Calculated properties

| Compound | System | Functional | Remark | Result |
|---|---|---|---|---|
| indium zinc oxide (amorphous, 1 In per 5 Zn) | O atom (bonded to 4 Zn; 1.69 Å from the defect) at an O vacancy (charge +2; the missing O was bonded to 1 In and 3 Zn; nearest metals Zn at 1.7 Å, Zn at 1.9 Å, Zn at 2.5 Å, In at 2.7 Å and Zn at 3.3 Å) | LAK on r2SCAN geometries | such values missed their lab check; a learned potential made the glass; includes a lasting rearrangement of the glass | nuclear quadrupole coupling constant C_Q of ¹⁷O -2.82 MHz |
| gallium zinc oxide (amorphous, 1 Ga per 1 Zn) | O atom (bonded to 2 Ga and 1 Zn; 2.98 Å from the defect) at an O vacancy holding two H (charge +2; as one H on metal and a hydroxyl; the missing O was bonded to 2 Ga and 1 Zn; nearest metals Ga at 1.9 Å, Ga at 1.9 Å, Ga at 3.5 Å, Zn at 3.8 Å and Ga at 3.8 Å) | HSE06 on r2SCAN geometries | such values missed their lab check; a learned potential made the glass; includes a lasting rearrangement of the glass | nuclear quadrupole coupling constant C_Q of ¹⁷O 4.54 MHz |
| amorphous Ga2O3 | O atom (bonded to 4 Ga at 1.86 to 2.34 Å), defect-free, quenched sample 5 | r²SCAN | such values missed their lab check; a learned potential made the glass | nuclear quadrupole coupling constant C_Q of ¹⁷O -2.58 MHz; quadrupolar asymmetry 0.74 |
| amorphous In-Ga-Zn-O (In:Ga:Zn = 3:2:1) | O atom (bonded to 1 In and 2 Ga; 2.96 Å from the defect) at interstitial H (charge -1; as a hydroxyl; nearest metals Ga at 2.6 Å, Ga at 2.6 Å, In at 2.6 Å, Ga at 2.6 Å and In at 2.7 Å) | r²SCAN | such values missed their lab check; a learned potential made the glass; it may ionize in a larger cell; metals trap two of the electrons, and in HSE06 such forms are almost never as stable as charge +1 | nuclear quadrupole coupling constant C_Q of ¹⁷O 5.69 MHz; quadrupolar asymmetry 0.49 |
| amorphous Ga-Zn oxide (Ga:Zn = 1:2) | O atom (bonded to 1 Ga and 3 Zn; 3.58 Å from the defect) at an O vacancy (charge +2; the missing O was bonded to 4 Zn; nearest metals Zn at 2.2 Å, Zn at 2.6 Å, Zn at 2.8 Å, Ga at 3.1 Å and Zn at 3.3 Å) | HSE06 on r2SCAN geometries | such values missed their lab check; a learned potential made the glass; includes a lasting rearrangement of the glass | nuclear quadrupole coupling constant C_Q of ¹⁷O 2.19 MHz |
| amorphous In-Ga-Zn-O (In:Ga:Zn = 1:4:1) | O atom (bonded to 3 Ga and 1 Zn; 2.61 Å from the defect) at an O vacancy (charge 0; the missing O was bonded to 2 Ga and 1 Zn; nearest metals Ga at 1.6 Å, Zn at 1.7 Å, Ga at 2.2 Å, Ga at 2.6 Å and In at 3.3 Å) | r²SCAN | such values missed their lab check; a learned potential made the glass | nuclear quadrupole coupling constant C_Q of ¹⁷O -2.91 MHz; quadrupolar asymmetry 0.82 |
| indium zinc oxide (amorphous, 2 In per 1 Zn) | O atom (neighbours Zn at 1.83 Å (which has 3 O), Zn at 1.97 Å (5 O), In at 2.04 Å (4 O); 2.59 Å from the defect) at an O vacancy (charge +2; the missing O was bonded to 1 In and 3 Zn; nearest metals Zn at 1.9 Å, Zn at 2.3 Å, Zn at 2.4 Å, In at 2.5 Å and In at 3.3 Å) | HSE06 on r2SCAN geometries | such values missed their lab check; a learned potential made the glass | nuclear quadrupole coupling constant C_Q of ¹⁷O 5.77 MHz; quadrupolar asymmetry 0.56 |
| indium zinc oxide (amorphous, 1 In per 1 Zn) | O atom (bonded to 2 In and 2 Zn; 2.95 Å from the defect) at an O vacancy holding one H (charge +1; as H on metal; the missing O was bonded to 1 In and 2 Zn; nearest metals Zn at 1.7 Å, Zn at 1.9 Å, In at 2.2 Å, Zn at 3.3 Å and Zn at 3.5 Å) | HSE06 on r2SCAN geometries | such values missed their lab check; a learned potential made the glass | nuclear quadrupole coupling constant C_Q of ¹⁷O 1.44 MHz |
| amorphous In-Ga-Zn oxide (In:Ga:Zn = 2:3:1) | O atom (bonded to 4 In; 3.00 Å from the defect) at an O vacancy (charge 0; the missing O was bonded to 1 In and 2 Ga; nearest metals Ga at 1.7 Å, Ga at 1.8 Å, In at 2.6 Å, In at 3.2 Å and Zn at 3.5 Å) | LAK on r2SCAN geometries | such values missed their lab check; a learned potential made the glass | nuclear quadrupole coupling constant C_Q of ¹⁷O 1.40 MHz |
| amorphous In-Ga oxide (In:Ga = 1:1) | O atom (bonded to 3 In and 1 Ga; 3.53 Å from the defect) at interstitial H (charge +1; as a hydroxyl; nearest metals In at 2.4 Å, Ga at 2.4 Å, Ga at 2.5 Å, In at 2.6 Å and In at 3.8 Å) | HSE06 on r2SCAN geometries | such values missed their lab check; a learned potential made the glass | nuclear quadrupole coupling constant C_Q of ¹⁷O 2.91 MHz |
| indium zinc oxide (amorphous, 1 In per 3 Zn) | O atom (bonded to 4 Zn; 3.17 Å from the defect) at an O vacancy holding one H (charge +1; as H on metal; the missing O was bonded to 1 In and 3 Zn; nearest metals Zn at 1.8 Å, In at 2.1 Å, Zn at 2.5 Å, Zn at 2.6 Å and Zn at 2.9 Å) | HSE06 on r2SCAN geometries | such values missed their lab check; a learned potential made the glass | nuclear quadrupole coupling constant C_Q of ¹⁷O -2.04 MHz |
| amorphous In-Ga-Zn-O (In:Ga:Zn = 2:1:1) | O atom (bonded to 2 In and 2 Ga; 3.92 Å from the defect) at an O vacancy with one H 3.4 Å away (charge -1; as H on metal; the missing O was bonded to 3 In and 1 Zn; the metals nearest to the vacant site are Ga at 1.6 Å, In at 1.7 Å, In at 2.4 Å, Zn at 3.0 Å and In at 3.6 Å) | HSE06 on r2SCAN geometries | such values missed their lab check; a learned potential made the glass; metals trap two of the electrons, and in HSE06 such forms are almost never as stable as charge +1 | nuclear quadrupole coupling constant C_Q of ¹⁷O -2.62 MHz |
| indium gallium oxide (amorphous, 2 In per 1 Ga) | O atom (bonded to 3 In and 1 Ga; 3.81 Å from the defect) at an O vacancy (charge +2; the missing O was bonded to 4 In; nearest metals In at 1.8 Å, In at 2.3 Å, In at 2.5 Å, In at 2.8 Å and Ga at 3.5 Å) | HSE06 on r2SCAN geometries | such values missed their lab check; a learned potential made the glass; includes a lasting rearrangement of the glass; the sign means little, as η is near 1 | nuclear quadrupole coupling constant C_Q of ¹⁷O -2.53 MHz |
| amorphous In-Zn oxide (In:Zn = 1:2) | O atom (bonded to 2 In and 2 Zn; 2.44 Å from the defect) at an O vacancy holding one H (charge +1; as H on metal; the missing O was bonded to 2 In and 2 Zn; nearest metals Zn at 1.9 Å, In at 2.0 Å, Zn at 2.3 Å, In at 2.4 Å and Zn at 3.3 Å) | r²SCAN | such values missed their lab check; a learned potential made the glass | nuclear quadrupole coupling constant C_Q of ¹⁷O -1.59 MHz; quadrupolar asymmetry 0.89 |
| amorphous In-Ga-Zn-O (In:Ga:Zn = 3:1:1) | O atom (bonded to 3 In and 1 Zn; 2.55 Å from the defect) at an O vacancy holding one H (charge +1; as H on metal; the missing O was bonded to 2 In and 2 Zn; nearest metals Zn at 1.9 Å, Zn at 1.9 Å, In at 2.1 Å, In at 2.5 Å and Zn at 3.7 Å) | HSE06 on r2SCAN geometries | such values missed their lab check; a learned potential made the glass | nuclear quadrupole coupling constant C_Q of ¹⁷O 2.00 MHz |
| amorphous In-Ga-Zn-O (In:Ga:Zn = 1:1:2) | O atom (bonded to 2 Ga and 1 Zn at 1.85 to 1.89 Å), defect-free, melt-quenched sample 8 | r²SCAN | such values missed their lab check; a learned potential made the glass | nuclear quadrupole coupling constant C_Q of ¹⁷O 5.38 MHz; quadrupolar asymmetry 0.52 |
| amorphous In-Ga oxide (In:Ga = 1:2) | O atom (bonded to 2 In and 1 Ga; 2.72 Å from the defect) at an O vacancy holding one H (charge +1; as H on metal; the missing O was bonded to 1 In and 2 Ga; nearest metals Ga at 1.8 Å, Ga at 1.9 Å, In at 2.1 Å, Ga at 3.0 Å and Ga at 3.3 Å) | r²SCAN | such values missed their lab check; a learned potential made the glass | nuclear quadrupole coupling constant C_Q of ¹⁷O 4.64 MHz; quadrupolar asymmetry 0.39 |
| amorphous In-Ga-Zn-O (In:Ga:Zn = 5:1:3) | O atom (bonded to 1 In, 1 Ga and 1 Zn; 2.64 Å from the defect) at an O vacancy (charge 0; the missing O was bonded to 1 In, 1 Ga and 1 Zn; nearest metals Ga at 1.4 Å, Zn at 1.6 Å, In at 2.1 Å, Zn at 3.3 Å and Zn at 3.4 Å) | HSE06 on r2SCAN geometries | such values missed their lab check; a learned potential made the glass | nuclear quadrupole coupling constant C_Q of ¹⁷O 4.24 MHz |
| amorphous InGaZnO4 | O atom (bonded to 2 Ga and 1 Zn; 2.73 Å from the defect) at an O vacancy with one H 2.6 Å away (charge -1; as H on metal; the missing O was bonded to 1 In, 1 Ga and 1 Zn; the metals nearest to the vacant site are In at 1.5 Å, Ga at 1.6 Å, Ga at 2.6 Å, Ga at 3.5 Å and Ga at 3.6 Å) | LAK on r2SCAN geometries | such values missed their lab check; a learned potential made the glass; the structure isn't a minimum in HSE06; metals trap two of the electrons, and in HSE06 such forms are almost never as stable as charge +1 | nuclear quadrupole coupling constant C_Q of ¹⁷O 3.80 MHz |
| amorphous In-Ga-Zn oxide (In:Ga:Zn = 4:1:1) | O atom (bonded to 3 In and 1 Ga at 1.87 to 2.41 Å), defect-free, quenched sample 6 | HSE06 on r2SCAN geometries | such values missed their lab check; a learned potential made the glass | nuclear quadrupole coupling constant C_Q of ¹⁷O 3.46 MHz |
| amorphous In2O3 (a-In2O3) | O atom (bonded to 4 In at 2.08 to 2.29 Å) (the lower in coupling of 2 such), defect-free, melt-quenched sample 6 | HSE06 on r2SCAN geometries | such values missed their lab check; a learned potential made the glass | nuclear quadrupole coupling constant C_Q of ¹⁷O -2.47 MHz |
| amorphous In-Ga oxide (In:Ga = 1:5) | O atom (bonded to 3 Ga; 3.67 Å from the defect) at an O vacancy (charge +2; the missing O was bonded to 3 Ga; nearest metals Ga at 2.0 Å, Ga at 2.0 Å, Ga at 2.3 Å, Ga at 2.8 Å and Ga at 3.0 Å) | r²SCAN | such values missed their lab check; a learned potential made the glass | nuclear quadrupole coupling constant C_Q of ¹⁷O 4.99 MHz; quadrupolar asymmetry 0.09 |
| amorphous In-Ga-Zn-O (In:Ga:Zn = 1:3:6) | O atom (bonded to 1 In, 1 Ga and 2 Zn; to 1 Ga and 2 Zn without the defect; 3.29 Å from the defect) at interstitial H (charge +1; as a hydroxyl; nearest metals Ga at 2.2 Å, Zn at 2.3 Å, Zn at 2.3 Å, Zn at 2.7 Å and Zn at 2.8 Å) | LAK on r2SCAN geometries | such values missed their lab check; a learned potential made the glass; includes a lasting rearrangement of the glass | nuclear quadrupole coupling constant C_Q of ¹⁷O -2.00 MHz |
| amorphous In-Ga-Zn-O (In:Ga:Zn = 5:1:6) | O atom (bonded to 1 In and 3 Zn; 2.94 Å from the defect) at an O vacancy holding one H (charge +1; as H on metal; the missing O was bonded to 2 In and 2 Zn; nearest metals In at 1.8 Å, In at 2.1 Å, Zn at 2.4 Å, Zn at 2.7 Å and Zn at 2.9 Å) | r²SCAN | such values missed their lab check; a learned potential made the glass; includes a lasting rearrangement of the glass | nuclear quadrupole coupling constant C_Q of ¹⁷O -1.84 MHz; quadrupolar asymmetry 0.42 |
| gallium zinc oxide (amorphous, 2 Ga per 1 Zn) | O atom (bonded to 3 Ga; 2.54 Å from the defect) at interstitial H (charge +1; as a hydroxyl; nearest metals Zn at 2.3 Å, Ga at 2.4 Å, Zn at 2.8 Å, Ga at 3.0 Å and Ga at 3.1 Å) | LAK on r2SCAN geometries | such values missed their lab check; a learned potential made the glass | nuclear quadrupole coupling constant C_Q of ¹⁷O 5.49 MHz |
| gallium zinc oxide (amorphous, 1 Ga per 5 Zn) | O atom (bonded to 1 Ga and 2 Zn; 3.06 Å from the defect) at an O vacancy (charge 0; the missing O was bonded to 2 Ga and 1 Zn; nearest metals Ga at 1.3 Å, Ga at 1.5 Å, Zn at 2.6 Å, Zn at 3.1 Å and Zn at 3.1 Å) | r²SCAN | such values missed their lab check; a learned potential made the glass | nuclear quadrupole coupling constant C_Q of ¹⁷O 3.69 MHz; quadrupolar asymmetry 0.35 |
| amorphous In-Ga oxide (In:Ga = 3:1) | O atom (bonded to 3 In and 1 Ga; 3.73 Å from the defect) at an O vacancy with one H 3.2 Å away (charge -1; as H on metal; the missing O was bonded to 4 In; the metals nearest to the vacant site are In at 1.8 Å, In at 1.8 Å, In at 2.4 Å, In at 3.8 Å and In at 3.8 Å) | r²SCAN | such values missed their lab check; a learned potential made the glass; metals trap two of the electrons, and in HSE06 such forms are almost never as stable as charge +1 | nuclear quadrupole coupling constant C_Q of ¹⁷O 3.81 MHz; quadrupolar asymmetry 0.53 |
| gallium zinc oxide (amorphous, 5 Ga per 1 Zn) | O atom (of a hydroxyl; neighbours Ga at 1.88 Å (which has 4 O), Ga at 1.91 Å (5 O); H at 0.997 Å; 1.0 Å from the defect) at interstitial H (charge +1; as a hydroxyl; nearest metals Ga at 2.5 Å, Ga at 2.6 Å, Ga at 2.6 Å, Ga at 2.7 Å and Ga at 3.3 Å) | LAK on r2SCAN geometries | such values missed their lab check; a learned potential made the glass; includes a lasting rearrangement of the glass | nuclear quadrupole coupling constant C_Q of ¹⁷O 6.29 MHz; quadrupolar asymmetry 0.53 |
| amorphous In-Ga-Zn-O (In:Ga:Zn = 1:1:4) | O atom (bonded to 1 In and 3 Zn; 3.26 Å from the defect) at an O vacancy holding one H (charge +1; as H on metal; the missing O was bonded to 1 Ga and 2 Zn; nearest metals Ga at 1.8 Å, Zn at 2.1 Å, Zn at 2.8 Å, Zn at 3.2 Å and Zn at 3.3 Å) | HSE06 on r2SCAN geometries | such values missed their lab check; a learned potential made the glass | nuclear quadrupole coupling constant C_Q of ¹⁷O 3.95 MHz |
| amorphous In-Ga-Zn oxide (In:Ga:Zn = 2:1:3) | O atom (bonded to 2 In and 1 Ga; 3.78 Å from the defect) at interstitial H (charge +1; as a hydroxyl; nearest metals In at 2.5 Å, Zn at 2.6 Å, In at 2.6 Å, Zn at 2.7 Å and Zn at 2.8 Å) | HSE06 on r2SCAN geometries | such values missed their lab check; a learned potential made the glass | nuclear quadrupole coupling constant C_Q of ¹⁷O 5.42 MHz |